Crystal; Symmetry; Case; observed; Functional; Result
beta-zinc molybdate; -; -; band gap = 3.22 eV (wolframite); DD-r2SCANH with spin-orbit coupling; calculated band gap 4.0 eV
Ni2Lu2Ca3; No. 65; -; -; r²SCAN; energy of formation -0.2 eV/atom
AlNaBrCl3; No. 8; -; -; HSE; calculated band gap 5.7 eV
bismuth monochloride (BiCl); No. 12; -; -; r2SCAN+rVV10; "density-of-states mass of the electrons 0.32 mₑ; electron mass in the lightest direction 0.16 mₑ; electron mass in the heaviest direction 1.46 mₑ; electrons' distance to the next band at their edge 0.12 eV; density-of-states mass of the holes 0.54 mₑ; hole mass in the lightest direction 0.17 mₑ"
AlY3S6; No. 146; -; -; r²SCAN; energy of formation -2.0 eV/atom
2H-molybdenum diselenide; -; -; -; r2SCAN+rVV10; net moment 0.0 μB/atom
AuCuAg2I4; No. 82; -; -; r2SCAN+rVV10; energy of formation -0.1 eV/atom
CrSeBr; P42/mmc; -; -; r2SCAN+rVV10; energy of formation -0.9 eV/atom
GaLa3O; No. 221; -; -; PBEsol, at 300 K with vibrations; volume at 300 K with vibrations by PBEsol 24.37 Å³ per atom
ordered GeTe0.5Se0.5; No. 8; -; -; rev-vdW-DF2; volume 25 Å³/atom
Ge2O3; No. 148; -; -; rev-vdW-DF2; volume 14 Å³/atom
IrSiS; No. 14; temperature: 300; -; r²SCAN; "lattice thermal conductivity in its best direction at 300 K by the Boltzmann equation in r2SCAN 33.54 W/(m K); lattice thermal conductivity in its worst direction at 300 K by the Boltzmann equation in r2SCAN 25.36 W/(m K); ratio of the best direction's lattice thermal conductivity to the worst's at 300 K by the Boltzmann equation in r2SCAN 1.32; mean lattice thermal conductivity with one isotope of each element at 300 K by the Boltzmann equation in r2SCAN 29.97 W/(m K); mean width of the phonons, as a share of their frequency, at 300 K by the Boltzmann equation in r2SCAN 0.4 %; share of the lattice thermal conductivity that is tunnelling between modes at 300 K by the Boltzmann equation in r2SCAN 0.0 %"